DFT results

Crystal, Case, Method, Remark, Result
product complex of the gas-phase protolysis Rh(cod)Cp + HI → Rh(cod)I + CpH, "singlet; cod: 1,5-cyclooctadiene", ωB97X-D3(BJ), -, H–C separation for the bond created by the reaction 1.09 angstrom; H-C Mayer bond order (bond formed by the reaction) 0.95
the gas-phase reaction GaMe2(NHEt) → GaMe2(NH2) + C2H4, -, PBE0-D3(BJ), not checked against measurements, reaction enthalpy at 298 K 79.6 kJ mol⁻¹; reaction entropy at a temperature of 298 K and a pressure of 1 bar 155 J/(mol K)
the 180° domain wall on (100) in tetragonal PbTi0.500Zr0.500O3, one random arrangement of 180 sites, r2SCAN+rVV10, -, mean Pb bond length inside a domain 2.705 angstrom; mean Ti bond length inside a domain 1.975 angstrom; mean Zr bond length inside a domain 2.102 angstrom; average bond length of Pb at the domain wall 2.797 angstrom; average bond length of Ti at the domain wall 1.993 angstrom; average bond length of Zr at the domain wall 2.106 angstrom
α-cristobalite SiO2(101) with 4.9 single silanols per nm², "N atom (in C9H24N3Zr; bonded to 2 C and Zr; one of 3 alike) of the adsorbed product of the step O-H* + Zr(NEtMe)4 → O-Zr(NEtMe)3* + HNEtMe, coverage 0.61 per nm²", r2SCAN on r2SCAN+rVV10 geometries, the product may have lower forms, "initial-state Bader charge of N (no core hole) -1.30 e; Bader atomic charge q(N) in the core-hole final state, hole charge counted -1.21 e; increase in the adsorbate's Bader electron population with the core hole (an overestimate of the charge transfer) 0.12; range of initial-state N 1s core-level shifts among like atoms (max − min) 0.29 eV"